monoclinic C4Hf5Ta (space group C2/m), As at infinite dilution | r2SCAN | heat of solution of As on C's site -0.20 eV | heat of solution of As on C's site at saturation 2.44 eV | change of volume by one atom of As on C's site 14.9 Å³
TaV2C (space group Cmcm), dilute As solute | r2SCAN | heat of solution of As on C's site -0.46 eV | heat of solution of As on C's site at saturation 1.43 eV | change of volume by one atom of As on C's site 12.4 Å³
monoclinic C3Nb2Ta (space group C2/m), As at infinite dilution | r2SCAN | heat of solution of As on C's site 3.11 eV | heat of solution of As on C's site at saturation 3.55 eV | change of volume by one atom of As on C's site 13.5 Å³